| Crystal | Case | Theory | Remark | ¹³C Fermi contact term a [MHz] | b(¹³C) (where A∥ = a + 2b) [MHz] | Site spin magnetisation (Voronoi-cell integration) [electrons] |
|---|---|---|---|---|---|---|
| diamond (carbon) | Y on a lattice site, charge +2, spin 3/2, about C3v symmetry, nucleus: C with 3 C at 1.50 Å and 1 Y at 2.05 Å, 3.13 Å from the atom with the most spin | PBEsol on HSE06 geometries | the ground state is unsure | 5.30 | 8.38 | 0.215 |